Computed values

Calculations on a vertical Mo$_x$W$_{1-x}$S$_2$ (x = 0.25)/SnS heterostructure of monolayers with HSE06 with r²SCAN's spin-orbit shift yield a calculated lower sheet's gap of 2.126 eV and a calculated upper sheet's gap of 2.048 eV. Calculations on a vertical HfS$_3$/GeH heterostructure of monolayers with HSE06 with r²SCAN's spin-orbit shift (remark: unreliable, as it has next to no gap) yield a calculated lower sheet's gap of 1.952 eV and a calculated upper sheet's gap of 1.937 eV. With HSE06 with r²SCAN's spin-orbit shift, we obtain for SnS on GaSe a calculated lower sheet's gap of 2.983 eV and a calculated upper sheet's gap of 2.126 eV. With HSE06 with r²SCAN's spin-orbit shift, we obtain for a vertical SiH/MoSi$_2$N$_4$ heterostructure of monolayers a calculated lower sheet's gap of 2.396 eV and a calculated upper sheet's gap of 2.907 eV. Calculations on a vertical WS$_2$/GaS heterostructure of monolayers with HSE06 with r²SCAN's spin-orbit shift yield a calculated lower sheet's gap of 3.297 eV and a calculated upper sheet's gap of 2.044 eV. Calculations on MoTeS on MoTe2 with HSE06 with r²SCAN's spin-orbit shift yield a calculated lower sheet's gap of 1.367 eV and a calculated upper sheet's gap of 1.490 eV. Calculations on a vertical MoO$_3$/GaSe heterostructure of monolayers with HSE06 with r²SCAN's spin-orbit shift (remark: unreliable, as it has next to no gap) yield a calculated lower sheet's gap of 2.983 eV and a calculated upper sheet's gap of 3.037 eV. With HSE06 with r²SCAN's spin-orbit shift, we obtain for a vertical BiI$_3$/PtSeTe heterostructure of monolayers a calculated lower sheet's gap of 1.131 eV and a calculated upper sheet's gap of 2.164 eV. Calculations on a vertical Sb$_2$Te$_3$/WSi$_2$N$_4$ heterostructure of monolayers with HSE06 with r²SCAN's spin-orbit shift yield a calculated lower sheet's gap of 2.730 eV and a calculated upper sheet's gap of 0.718 eV. With HSE06 with r²SCAN's spin-orbit shift, we obtain for MoTe2 on PtS2 a calculated lower sheet's gap of 2.621 eV and a calculated upper sheet's gap of 1.367 eV. Calculations on a vertical MgAl$_2$S$_4$/WS$_2$ heterostructure of monolayers with HSE06 with r²SCAN's spin-orbit shift yield a calculated lower sheet's gap of 2.044 eV and a calculated upper sheet's gap of 3.018 eV. Calculations on a vertical MgPSe$_3$/SnS heterostructure of monolayers with HSE06 with r²SCAN's spin-orbit shift yield a calculated lower sheet's gap of 2.126 eV and a calculated upper sheet's gap of 3.039 eV. With HSE06 with r²SCAN's spin-orbit shift, we obtain for PtTeSe on MoTe2 a calculated lower sheet's gap of 1.367 eV and a calculated upper sheet's gap of 1.131 eV. With HSE06 with r²SCAN's spin-orbit shift, we obtain for a vertical WSeS/SbI$_3$ heterostructure of monolayers a calculated lower sheet's gap of 2.416 eV and a calculated upper sheet's gap of 1.904 eV. Calculations on MoSi2N4 on Mo0.25W0.75Te2 with HSE06 with r²SCAN's spin-orbit shift yield a calculated lower sheet's gap of 1.223 eV and a calculated upper sheet's gap of 2.396 eV. Calculations on a vertical ZrSSe/MoSSe heterostructure of monolayers with HSE06 with r²SCAN's spin-orbit shift yield a calculated lower sheet's gap of 1.938 eV and a calculated upper sheet's gap of 1.376 eV. Calculations on a vertical Mo$_x$W$_{1-x}$Te$_2$ (x = 0.25)/PtTeSe heterostructure of monolayers with HSE06 with r²SCAN's spin-orbit shift yield a calculated lower sheet's gap of 1.131 eV and a calculated upper sheet's gap of 1.223 eV. With HSE06 with r²SCAN's spin-orbit shift, we obtain for a vertical Sb$_2$Te$_2$Se/HfS$_2$ heterostructure of monolayers a calculated lower sheet's gap of 2.007 eV and a calculated upper sheet's gap of 0.762 eV. With HSE06 with r²SCAN's spin-orbit shift, we obtain for a vertical ZrSe$_3$/WSi$_2$N$_4$ heterostructure of monolayers a calculated lower sheet's gap of 2.730 eV and a calculated upper sheet's gap of 1.222 eV. Calculations on a vertical ZrSe$_3$/In2Se3-tet heterostructure of monolayers with HSE06 with r²SCAN's spin-orbit shift yield a calculated lower sheet's gap of 1.504 eV and a calculated upper sheet's gap of 1.222 eV. Calculations on a vertical HfS$_2$/ZrS$_3$ heterostructure of monolayers with HSE06 with r²SCAN's spin-orbit shift yield a calculated lower sheet's gap of 2.013 eV and a calculated upper sheet's gap of 2.007 eV. Calculations on a vertical WSSe/PtTeS heterostructure of monolayers with HSE06 with r²SCAN's spin-orbit shift (remark: unreliable, as it has next to no gap) yield a calculated lower sheet's gap of 1.230 eV and a calculated upper sheet's gap of 1.904 eV. Calculations on a vertical Mo$_x$W$_{1-x}$Se$_2$ (x = 0.75)/ZrNBr heterostructure of monolayers with HSE06 with r²SCAN's spin-orbit shift yield a calculated lower sheet's gap of 2.579 eV and a calculated upper sheet's gap of 1.776 eV. With HSE06 with r²SCAN's spin-orbit shift, we obtain for a vertical PtO$_2$/HfS$_3$ heterostructure of monolayers a calculated lower sheet's gap of 1.937 eV and a calculated upper sheet's gap of 3.429 eV. Calculations on a vertical MgAl$_2$S$_4$/ZrNCl heterostructure of monolayers with HSE06 with r²SCAN's spin-orbit shift yield a calculated lower sheet's gap of 2.881 eV and a calculated upper sheet's gap of 3.018 eV.